DFT results

According to HISS, the (110) surface of RhCo4Ga5 (P4/mmm) (6.1 Å film) (remark: doubtful) has a spin polarisation near the Fermi level of 7.49 %.
According to GGA-PBEsol, RaSr2Cd6As6 (P-31m) has an energy of formation of -0.59 eV per atom.
According to HSE06+D3, an ultrathin sheet of NbSeSI2 (P-1) (2L) has a calculated band gap of 2.30 eV.
At the r2SCANh level, a neutral Sc vacancy (site 2 of 2) in YScO3 (R3) (periodic cell with 30 atoms) shows a calculated widest gap near the Fermi level of 3.280 eV, a calculated gap between filled and empty levels of 1.222 eV, a net spin moment of the cell of 3 μB and a largest spin moment on one atom of 0.888 μB. In the lab, YScO3 (phase not stated) shows a band gap of 5.8 eV (film, co-sputtered on Ge).
At the r²SCAN level, Ba2Y4Se3S3 (C2/m) shows an energy of formation of -2.21 eV per atom.
According to r²SCAN, Ca4Mg2CoRh3 (C2) has a net moment of 0.13 μB per atom.
At the HSE level, a (101)-oriented slab of Mg5PdAg4 (thickness ≈ 13 Å, indexed as {510} in the underlying cubic cell, Au substituted for the outermost Ag) shows a work function of 3.80 eV.
At the HSE06+D3 level, a sheet of TaSe2H (R3m) (1 layer) shows an electron affinity of 3.38 eV.
At the DFT-LDA level, a substitutional Hg impurity at the Al site (site 2 of 2) in Ga2AlN3 (Pm) (1-in-8 replacement) (remark: doubtful: it includes the strain energy of another functional's geometry) shows a substitution energy of 6.57 eV.
According to r²SCAN, a (001) slab of InNiO3 (Pnma) (t_film = 5.1 Å) has a mean distance to the nearest neighbour of 1.923 Å, a distance between the film's outermost nuclei of 4.159 Å and a shortest distance between two atoms of 1.844 Å.
At the r²SCAN level, a (100) slab of ZrNiSi (Imm2) (t_film = 5.9 Å) shows a density of states within about 0.2 eV of the Fermi level of 0.735 states/eV per atom.
According to PET-MAD-S 1.6 (machine-learned potential), a neutral C vacancy in Ti2CF2 MXene (35 atoms per supercell, pure elements as reference) (remark: doubtful: it includes the strain energy of another functional's geometry) has a defect formation energy of 2.67 eV.
According to GGA-PBEsol, La substituting for Y in Y2CuAs2 (P63/mmc) (1 in 12) has a substitution energy of 0.17 eV.
At the MS-B86bl level, a neutral H interstitial in Zr2TaMoC4 (P1) (periodic cell with 32 atoms) shows a density of states within about 0.4 eV of the Fermi level of 0.297 states/eV per atom.
At the HSE level, a neutral V-on-Ru antisite in V2Ru3Ir3 (P-6m2) (24-atom cell, from the pure elements) (remark: doubtful: it includes the strain energy of another functional's geometry) shows a defect formation energy of -1.14 eV.
According to mBEEF, a substitutional Pt impurity at the Li site (site 1 of 3) in Li7TaO6 (R3) (1-in-28 replacement) has a net spin moment of the cell of 1 μB and a largest spin moment on one atom of 0.625 μB.